DFT results

| Crystal | System | Theory | Valence band maximum below the vacuum level [eV] |
|---|---|---|---|
| Ge4SSeTe2 | 2D slab, in-plane strain: +1.6%, biaxial | vdW-DF-cx | 4.61 |